Compound  Symmetry  System  Theory  Density of states within about 0.2 eV of the Fermi level [states/eV per atom]
ordered Mo₁.₅W₀.₅N  Pmm2  +1% uniaxial strain along [001]  MN15-L  0.355